First-principles data

Q: What does PET-OMat-S (machine-learned potential) give for W4C3 (space group R-3m)?
A: The ΔEf is 0.13 eV per atom.

Task: estimate the PET-OMAD-S (machine-learned potential) result for IrTa (space group Pmma).
Answer: ΔEf -0.59 eV per atom

Q: What does hybrid DFT (HSE06) give for Cu2Zr6PN (space group C2/m)?
A: The ΔEf is -0.78 eV per atom.

Q: What does DFT (PBEsol) give for NiCoZn2Mg4F16 (space group P-1)?
A: The ΔEf is -2.73 eV per atom.

Q: What does PET-OMAD-S (machine-learned potential) give for AlAu4Ag4 (space group Cm)?
A: The ΔEf is -0.12 eV per atom.

Q: What does DFT (r2SCAN) give for AcLa7 (space group Fm-3m)?
A: The ΔEf is 0.01 eV per atom.

Task: estimate the MACE-MPA-0 (machine-learned potential) result for CuGdO3 (space group Pnma).
Answer: ΔEf -2.15 eV per atom

Q: What does rVV10 give for Sn4TaS5Se5 (space group Cm)?
A: The ΔEf is -0.48 eV per atom.

Q: What does DFT (r2SCAN) give for HfTi3MoIr3 (space group C2/c)?
A: The ΔEf is -0.87 eV per atom.

Task: estimate the DFT (r2SCAN) result for HgMgTe2 (space group I-42d).
Answer: ΔEf -0.62 eV per atom

Q: What does PET-OMat-S (machine-learned potential) give for InMo4GeC2 (space group P-6m2)?
A: The ΔEf is -0.09 eV per atom.

Q: What does DFT (r2SCAN) give for Zn2BaO3 (space group Immm)?
A: The ΔEf is -2.03 eV per atom.

Q: What does hybrid DFT (HSE06) give for AgVO3 (space group Im-3) (remark: doubtful: it includes the strain energy of another functional's geometry)?
A: The ΔEf is -1.50 eV per atom.

Q: What does DFT (r2SCAN) give for Pt4ZrHfSc2La2 (space group C222)?
A: The ΔEf is -1.06 eV per atom.

Task: estimate the DFT (PBEsol) result for La2Sc2BiSb (space group I4mm).
Answer: ΔEf -0.81 eV per atom

Q: What does PET-OMat-S (machine-learned potential) give for C2Sn5Pb (space group Pmm2)?
A: The ΔEf is 0.65 eV per atom.

Q: What does r²SCAN-L give for Ti2Zr2Se7Te (space group Pm) (remark: doubtful: it includes the strain energy of another functional's geometry)?
A: The ΔEf is -1.30 eV per atom.

Measurements on AgGaS2 (I-42d) find a formation enthalpy of -302.8 kJ/mol (298 K, EMF).
Task: estimate the revTPSS result for tetragonal silver gallium sulfide (remark: doubtful: it includes the strain energy of another functional's geometry).
Answer: ΔEf -0.44 eV per atom

Task: estimate the vdW-DF2 result for CuTiHf5Te2 (space group Amm2) (remark: doubtful: it includes the strain energy of another functional's geometry).
Answer: ΔEf -0.09 eV per atom

Task: estimate the DFT (PBEsol) result for Zn3Ni2Pd (space group P4/mmm).
Answer: ΔEf -0.36 eV per atom

Q: What does PET-MAD-S 1.6 (machine-learned potential) give for ZrTi2Ru3 (space group P4/mmm)?
A: The ΔEf is -0.78 eV per atom.

Q: What does DFT (PBEsol) give for Co4ScLa3Ge2Si2 (space group I4mm) (remark: doubtful: it relaxed to a cell whose proportions differ from the given one's by over 8%)?
A: The ΔEf is -0.68 eV per atom.

Task: estimate the DFT (LDA) result for Ga4P3Sb (space group Cm) (remark: doubtful: it includes the strain energy of another functional's geometry).
Answer: ΔEf -0.28 eV per atom

Task: estimate the hybrid DFT (HSE06) result for RhNaRb2Br6 (space group P-3m1).
Answer: ΔEf -1.43 eV per atom

Q: What does r²SCAN+rVV10 give for BiNbO4 (bismuth niobate) (space group P-1)?
A: The ΔEf is -2.35 eV per atom.

Q: What does r²SCAN+rVV10 give for FeCo5Ni12 (space group Cmmm) (remark: doubtful: it includes the strain energy of another functional's geometry)?
A: The ΔEf is -0.03 eV per atom.

Task: estimate the MS-PBEl result for Cd2Pb3S5 (space group C2/m) (remark: doubtful: it includes the strain energy of another functional's geometry).
Answer: ΔEf -0.43 eV per atom

Q: What does SevenNet-l3i5 (machine-learned potential) give for CrTiHf3N4 (space group Cm)?
A: The ΔEf is -1.34 eV per atom.

Task: estimate the hybrid DFT (HSE06) result for Ag4TeSeS4 (space group Cm) (remark: doubtful: it includes the strain energy of another functional's geometry).
Answer: ΔEf 0.06 eV per atom

Q: What does rev-vdW-DF2 give for In2Y2SeS5 (space group Cm)?
A: The ΔEf is -1.37 eV per atom.

Q: What does rVV10 give for Hf3Si (space group I-4) (remark: doubtful: it includes the strain energy of another functional's geometry)?
A: The ΔEf is -0.44 eV per atom.

Task: estimate the rMS-RPBEl result for ScAl4As3Se3 (space group Pmm2).
Answer: ΔEf -0.70 eV per atom